(101)-oriented Ta₄FePt surface (space group P4/mcc), 7.9 Å thick film by hybrid DFT (HSE06) → calculated band gap 0.0 eV
Ta₈W (space group I4/mmm), neutral point defect Hᵢ, W-rich limit, 27-atom supercell by DFT (PBEsol) → formation energy -0.5 eV
In2Al2AsSb3 (space group Pm), neutral As-on-Al antisite (next to 1 As and 3 Sb), 32-atom cell, from the pure elements by DFT (r2SCAN) → formation energy 1.8 eV
CaS2C2O6F6 (space group R-3), sheet, 2 layers by rVV10 → ionization energy 8.0 eV
MnN (space group I4/mmm), As substituting for Mn, 1 in 16 by hybrid DFT (HSE06) → substitution energy 2.0 eV
Ta3Mo (space group P4/nmm) by mBEEF → density of states within about 0.4 eV of the Fermi level 1.082 states/eV per atom
MgRh₂Ni (space group I4̄m2), neutral point defect V_{Rh} (site 2 of 2), calculated in a cell of 32 atoms by hybrid DFT (HSE06) (remark: doubtful: the average over energy may be far from the value at the Fermi level itself, and can even change the other way) → density of states within about 0.4 eV of the Fermi level 0.573 states/eV per atom
HfZr₃N₄ (space group C2/m), point defect C_{N} (next to 1 Hf and 5 Zr), with 6.25% carbon by DFT (PBEsol) → density of states within about 0.4 eV of the Fermi level 0.323 states/eV per atom
GaSe₂ (space group P1̄), two-dimensional crystal, layer count 1 by HSE06+D3 → cleavage energy 0.2 J/m2
W2Al5 (space group P4/mbm), neutral W vacancy, 42-atom cell, W-rich by mBEEF (remark: doubtful: it includes the strain energy of another functional's geometry) → formation energy 1.1 eV
(010)-oriented Ge₆SiC surface (space group Cm), 3.8 Å thick film by DFT (PBEsol) → ionization energy 5.0 eV
(110)-oriented Li₂CdGe surface (space group Fm3̄m), 9.0 Å thick film by DFT (r2SCAN) → work function 3.5 eV
(101)-oriented α-cristobalite germania surface, 12.3 Å thick film by optB86b-vdW → ionization energy 8.5 eV
gadolinium monosilicide, slab model of the (010) surface, t ≈ 8 Å, outermost Gd atoms replaced with Ti by DFT (PBEsol) → mean distance to the nearest neighbour 2.563 Å, height between the outermost atoms 5.913 Å, distance from a replaced site to the nearest atom of the rest of the film 2.633 Å
zinc tetracyanoborate, neutral point defect C_{N} (site 2 of 2) in a sheet, calculated in a cell of 19 atoms by DFT (r2SCAN) → net spin moment of the cell 1 μB, largest spin moment on one atom 0.249 μB
Ti₅MnPt₆ (space group Immm) by DFT (PBEsol) (remark: without LO-TO splitting) → highest zone-center phonon frequency 296 cm-1
Hf4C2SbAs (space group P-6m2), Zr substituting for Hf (site 1 of 2), 1 in 16 by hybrid DFT (HSE06) → substitution energy -0.1 eV
Mg₂FeGa₃ (space group P6₃/mmc) by DFT (PBEsol) → density of states within about 0.4 eV of the Fermi level 0.571 states/eV per atom, spin polarisation near the Fermi level -16.66 %, largest spin moment on one atom 0.984 μB
MoPd2Ge3 (space group Pmc21), (110) surface, 10.0 Å film by HSE12s → work function 4.7 eV
(100)-oriented Ga₃Al₂P₄Sb surface (space group Imm2), 7.9 Å thick film by hybrid DFT (HSE06) → surface energy 0.8 J/m2
(110)-oriented Pb₃Sn₂S₃Se₂ surface (space group I4mm), 11.8 Å thick film by HISS → ionization energy 4.9 eV
Hf₂RuZn (space group P4/mmm) by HSEsol (remark: doubtful) → mean Fermi velocity 5.228 10⁵ m/s
Ti₄CrPd₃ (space group P4/mmm), neutral point defect V_{Cr}, 32-site supercell, all Δμ = 0 relative to the elemental phases by r2SCAN+rVV10 → formation energy 1.4 eV
CZGS (space group C2) by DFT (PBEsol) → hole mass (harmonic mean over directions) 0.333 m_e